ωB97M-V//r2SCAN+rVV10 run on bare InP(110) surface, etch step CH3F(g) → CH3 (on 1 P) + F (on 1 In) (CH3F breaking its C-F bond), simulation cell with a 1.47 nm² cross-section parallel to the surface (remark: not checked against measurements) finished: reactant adsorption energy before reaction (negative means binding) = -0.51 eV, ΔE from the separated reactants to the product = -1.57 eV
HSE06-D3(BJ)//r2SCAN+rVV10 with a ωB97M-V cluster correction run on β-Si₃N₄(0001) functionalized with 6.0 NH₂ and 6.0 NH per square nanometer, reaction N-H* + In(NMe2)3 → N-In(NMe2)2* + HNMe2 (first ligand exchange), calculated in a cell of 1.50 square nanometers (remark: not checked against measurements) finished: E_ads before reaction (negative = bound) = -1.54 eV, ΔE_rxn (separated reactants → separated products) = -1.35 eV, energy change on going from infinitely separated reactants to surface-bound products, before any desorb = -1.93 eV, energy cost of releasing the product molecule from the surface into the gas phase = 0.58 eV
ωB97M-V//r2SCAN+rVV10 run on α-cristobalite SiO2(101) with 4.9 single silanols per nm², etch step (*NH)(*O)2SiF + H2O(g) → (*O)2SiF(OH)···*NH2 (H2O adding across the Si-N back bond; NH in place of one of the site's O neighbours), 1.63 nm² cell (remark: not checked against measurements) finished: reactant adsorption energy before reaction (negative means binding) = -0.62 eV, ΔE from the separated reactants to the product = -0.15 eV
ωB97M-V//r2SCAN+rVV10 with a CCSD(T) cluster correction run on H-covered Ge(001)-2×1, reaction GeH3SiH3(g) + H* → SiH3* + GeH4(g) (exchange with a surface group; the molecule's Si atom gives one of its own H atoms to the leaving group, and takes the surface's) at a surface Ge atom, cell cross-section 2.56 nm² parallel to the surface (remark: not checked against measurements) finished: reactant adsorption energy (negative if bound) = -0.50 eV, ΔE_rxn from the separated reactants to the separated products = -0.33 eV, reaction energy excluding product desorption (separated reactants to adsorbed products) = -0.56 eV, E_des (product) = 0.24 eV
HSE06-D3(BJ)//r2SCAN+rVV10 run on Si(110), with one H on each top Si atom, etch step (*Si)(*SiH)2Si• + CH2F2(g) → (*Si)(*SiH)2SiF + CH2F(g) (the dangling bond taking F from CH2F2), 1.25 nm² cell (remark: not checked against measurements) finished: E_ads of the reactant (negative if bound) = -0.13 eV, ΔE (separated reactants → separated products) = -0.47 eV, final-state energy relative to the separated reactants (products still adsorbed) = -0.58 eV, energy required to desorb the volatile reaction product = 0.12 eV
HSE06-D3(BJ)//r2SCAN+rVV10 run on GaN (10-10) surface, otherwise clean, reaction H2(g) + C2H5* → H* + C2H6(g) (exchange with a surface group; the molecule's H atom bonds to the surface group's C atom, and the rest of the molecule stays on the surface) at a surface Ga atom, co-adsorbed H on an adjacent N, slab supercell with 1.32 nm² surface area per side (remark: not checked against measurements) finished: reactant adsorption energy (negative if bound) = -0.19 eV, ΔE_rxn from the separated reactants to the separated products = 0.48 eV, reaction energy excluding product desorption (separated reactants to adsorbed products) = -0.02 eV, E_des (product) = 0.51 eV
ωB97M-V//r2SCAN+rVV10 run on m-HfO₂(-111), clean surface, ligand transfer O* + Htfac → O-H* + tfac* (tfac = trifluoroacetylacetonate), which hands tfac to a top Hf atom (originally bonded to 6 O), simulation cell with a 1.31 nm² cross-section parallel to the surface (remark: not checked against measurements) finished: reactant adsorption energy before reaction (negative means binding) = -1.62 eV, ΔE from the separated reactants to the product = -2.82 eV, ΔE_rxn from separated reactants to product, lowest-energy surface structure found = -3.19 eV
HSE06-D3(BJ)//r2SCAN+rVV10 with a ωB97M-V cluster correction run on otherwise hydrogen-terminated Ge(001) 2x1 surface, reaction SbH3(g) → SbH2* + H* (dissociative adsorption; SbH2 goes to the Sn atom and H to the Ge atom) at the two atoms of one dimer (bare Ge and bare Sn), cell cross-section 2.56 nm² parallel to the surface (remark: not checked against measurements) finished: reactant adsorption energy (negative if bound) = -0.91 eV